Simulation summary

formula	system	theory	remark	mean anion shift relative to the cation sublattice [angstrom]	average dynamical charge per anion along the switching path [e]
HfO₂ (polar orthorhombic Pca2₁) doped with Gd on 6.25% of the cation sublattice and charge-balanced by vacancies on 1.56% of O sites	+1% biaxially strained (111) film, disorder represented by a single Hf₃₀Gd₂O₆₃ SQS, concerted polarization flip, polar and spacer layers exchanging roles	r2SCAN+rVV10	-	0.511	-1.94
polar orthorhombic (Pca21) Hf0.5Zr0.5O2 with Sr on 3.12% of the cation sites and compensating vacancies on 1.56% of the O sites	(001) film at +2% biaxial strain, one quasi-random Zr16Hf15SrO63 cell, uniform polarization reversal through the tetragonal structure	r2SCAN+rVV10	the tetragonal structure is no minimum here, so the path may pass by others	0.485	-1.88
polar orthorhombic (Pca21) Hf₀.₅Zr₀.₅O₂ with N on 1.56% of the anion sites and F on 1.56% of the anion sites	at zero stress, one Hf₁₆Zr₁₆O₆₂NF SQS realization, spatially uniform switching, roles of polar and spacer layers exchanged	r2SCAN+rVV10	-	0.566	-1.95
wurtzite AlN with Li on 12.5% of the cation sites and Si on 25% of the cation sites	stress-free, one quasi-random Al30Si12Li6N48 cell, uniform polarization reversal through the layered hexagonal structure	r2SCAN+rVV10	-	1.176	-2.99
polar orthorhombic (Pca21) ZrO2	(101) film at +3% biaxial strain, uniform polarization reversal with the polar and spacer layers swapping roles	r2SCAN+rVV10	-	0.477	-1.92
(In, La)-codoped w-AlN with In on 16.7% and La on 16.7% of cation sites	zero external stress, single Al₃₂In₈La₈N₄₈ SQS cell, concerted ferroelectric switching via layered hexagonal geometry	r2SCAN+rVV10	-	1.249	-2.96
(Na, In)-codoped w-ZnO with Na on 25% and In on 25% of cation sites	zero external stress, single Zn₂₄Na₁₂In₁₂O₄₈ SQS cell, concerted ferroelectric switching via layered hexagonal geometry	r2SCAN+rVV10	-	0.877	-2.05
wurtzite AlN with Mg on 25% of the cation sites and Sn on 25% of the cation sites	stress-free, one quasi-random Al24Mg12Sn12N48 cell, uniform polarization reversal through the layered hexagonal structure	r2SCAN+rVV10	-	1.222	-2.98
polar orthorhombic (Pca21) HfO2 with Y on 3.12% of the cation sites and V on 3.12% of the cation sites	stress-free, one quasi-random Hf30YVO64 cell, uniform polarization reversal with the polar and spacer layers swapping roles	r2SCAN+rVV10	-	0.537	-1.93
Hf₀.₅Zr₀.₅O₂ (polar orthorhombic Pca2₁) doped with Gd on 12.5% of the cation sublattice and charge-balanced by vacancies on 3.12% of O sites	uniform cation-plane-crossing switching path through Pbcm (oxygen crosses), (001) film, ε_biax = -2%, one quasirandom Hf₁₄Zr₁₄Gd₄O₆₂ cell	r2SCAN+rVV10	-	0.773	-1.97
wurtzite Al0.67Sc0.33N with Ca on 8.33% of the cation sites and Ti on 8.33% of the cation sites	stress-free, one quasi-random Al24Sc16Ti4Ca4N48 cell, uniform polarization reversal through the layered hexagonal structure	r2SCAN+rVV10	-	0.942	-3.12
orthorhombic (oIII, Pca2_1) ZrO₂ with 1.56% of its oxygen sites left vacant without charge compensation	biaxially strained (0%) (001) film, Zr₃₂O₆₃ cell, single-domain polarization reversal passing through the tetragonal phase	r2SCAN+rVV10	-	0.595	-1.97